Crystal	Symmetry	Theory	Remark	Result
KAg2TaSe4	Ama2	DFT-HSE06	-	calculated minimum direct band gap 2.44 eV; calculated electronic band gap E_g with SOC included 2.41 eV; calculated smallest same-k valence-to-conduction gap with SOC 2.41 eV
CdTlRbO2	C2/m, #12	DFT-HSE06	-	calculated minimum direct band gap 2.33 eV; calculated electronic band gap E_g with SOC included 2.07 eV; calculated smallest same-k valence-to-conduction gap with SOC 2.31 eV
GdTbCl6	C2	DFT-HSE06	4f levels left out	calculated minimum direct band gap 5.90 eV
cobalt(IV) oxide	C2/m, #12	DFT-HSE06	-	calculated minimum direct band gap 2.75 eV